DFT results

Q: What does r2SCAN give for Y2ZnC (yttrium zinc carbide) in P63/mmc?
A: The zz component of the C electric-field-gradient tensor in its principal axis system is 0.49 ×10²¹ V/m² and the C quadrupolar asymmetry parameter η_Q is 0.00.

Q: What does r2SCAN+U give for Ba3Al2PuO8 (barium aluminum plutonium oxide) in P-3m1?
A: The zz component of the Al electric-field-gradient tensor in its principal axis system is -2.89 ×10²¹ V/m², the Al quadrupolar asymmetry parameter η_Q is 0.00, the absolute value of the nuclear quadrupole coupling constant of aluminum is 10.3 MHz and the Al NQR frequency ν_NQR (highest line) is 3.08 MHz.

Q: What does r2SCAN+U give for SrCaMnWO6 in F-43m?
A: The zz component of the Sr electric-field-gradient tensor in its principal axis system is 0.00 ×10²¹ V/m², the zz component of the Ca electric-field-gradient tensor in its principal axis system is 0.00 ×10²¹ V/m², the zz component of the Mn electric-field-gradient tensor in its principal axis system is -0.017 ×10²¹ V/m², the Mn quadrupolar asymmetry parameter η_Q is 0.00, the absolute value of the nuclear quadrupole coupling constant of manganese is 0.137 MHz and the Mn NQR frequency ν_NQR (highest line) is 0.041 MHz.

Task: estimate the r2SCAN result for Fr2Pb2Ge2O7 in P-3m1.
Answer: zz component of the Fr electric-field-gradient tensor in its principal axis system 10.9 ×10²¹ V/m², Fr quadrupolar asymmetry parameter η_Q 0.00, zz component of the Pb electric-field-gradient tensor in its principal axis system -29.8 ×10²¹ V/m², Pb quadrupolar asymmetry parameter η_Q 0.00, zz component of the Ge electric-field-gradient tensor in its principal axis system 8.07 ×10²¹ V/m² and Ge quadrupolar asymmetry parameter η_Q 0.00

Task: estimate the r2SCAN+rVV10 result for Tl2BeSnTe4 (thallium beryllium tin telluride) in I-42m.
Answer: zz component of the Tl electric-field-gradient tensor in its principal axis system -4.96 ×10²¹ V/m², Tl quadrupolar asymmetry parameter η_Q 0.04, zz component of the Be electric-field-gradient tensor in its principal axis system 0.025 ×10²¹ V/m², Be quadrupolar asymmetry parameter η_Q 0.00, absolute value of the nuclear quadrupole coupling constant of beryllium 0.032 MHz and Be NQR frequency ν_NQR (highest line) 0.016 MHz

Task: estimate the r2SCAN result for SrCaAgSi3 in Fmmm.
Answer: zz component of the Sr electric-field-gradient tensor in its principal axis system -0.44 ×10²¹ V/m², Sr quadrupolar asymmetry parameter η_Q 0.40, absolute value of the nuclear quadrupole coupling constant of strontium 3.28 MHz, Sr NQR frequency ν_NQR (highest line) 0.539 MHz, zz component of the Ca electric-field-gradient tensor in its principal axis system -0.16 ×10²¹ V/m² and Ca quadrupolar asymmetry parameter η_Q 0.71

Q: What does r2SCAN+rVV10 give for AgMn2GeTe4 in I-42m?
A: The zz component of the Ge electric-field-gradient tensor in its principal axis system is -0.59 ×10²¹ V/m², the Ge quadrupolar asymmetry parameter η_Q is 0.00, the absolute value of the nuclear quadrupole coupling constant of germanium is 2.78 MHz, the Ge NQR frequency ν_NQR (highest line) is 0.463 MHz, the zz component of the Te electric-field-gradient tensor in its principal axis system is 32.6 ×10²¹ V/m² and the Te quadrupolar asymmetry parameter η_Q is 0.02.

Task: estimate the r2SCAN result for SrSnN2 (strontium tin nitride) in I-42d.
Answer: zz component of the N electric-field-gradient tensor in its principal axis system 3.92 ×10²¹ V/m², N quadrupolar asymmetry parameter η_Q 0.59, absolute value of the nuclear quadrupole coupling constant of nitrogen 1.94 MHz and N NQR frequency ν_NQR (highest line) 1.74 MHz

Q: What does r2SCAN give for SnIrO4 (tin iridium oxide) in Cmmm?
A: The zz component of the Sn electric-field-gradient tensor in its principal axis system is -6.04 ×10²¹ V/m² and the Sn quadrupolar asymmetry parameter η_Q is 0.53.

Task: estimate the r2SCAN result for the Sr-Ca-Pt compound SrCa3Pt in C2.
Answer: zz component of the Sr electric-field-gradient tensor in its principal axis system -4.24 ×10²¹ V/m², Sr quadrupolar asymmetry parameter η_Q 0.39, absolute value of the nuclear quadrupole coupling constant of strontium 31.2 MHz and Sr NQR frequency ν_NQR (highest line) 5.14 MHz

Q: What does r2SCAN give for the Mg-Ni-Rh compound Mg4NiRh5 in P4/mmm?
A: The zz component of the Ni electric-field-gradient tensor in its principal axis system is -0.60 ×10²¹ V/m², the Ni quadrupolar asymmetry parameter η_Q is 0.00, the absolute value of the nuclear quadrupole coupling constant of nickel is 2.36 MHz and the Ni NQR frequency ν_NQR (highest line) is 1.18 MHz.

Task: estimate the r2SCAN+rVV10 result for C14H8Ag2N8 in P-1.
Answer: zz component of the Ag electric-field-gradient tensor in its principal axis system -19.1 ×10²¹ V/m² and Ag quadrupolar asymmetry parameter η_Q 0.36